At the r²SCAN level, TiNbNiAu (P4mm) shows an energy of formation of -0.3 eV per atom.
At the r²SCAN level, Au2 Ga1 In1 (C2/m) shows an energy of formation of -0.2 eV per atom.
According to r²SCAN, MgHf6Rh5 (Immm) has an energy of formation of -0.7 eV per atom.
According to r²SCAN, HfTa2Ir9 (P4/mmm) has an energy of formation of -0.8 eV per atom.
According to r²SCAN, Fe1 H7 Na3 (P4<sub>2</sub>/mnm) has an energy of formation of -0.2 eV per atom.
At the r²SCAN level, Ca1 In5 Mg2 (I4/mmm) shows an energy of formation of -0.3 eV per atom.
According to r²SCAN+U, Mn1 O6 Sr2 Ta1 (I4/mmm) has an energy of formation of -3.1 eV per atom.
At the r²SCAN+rVV10 level, Po1 S6 Sn2 (P-31m) shows an energy of formation of -0.4 eV per atom.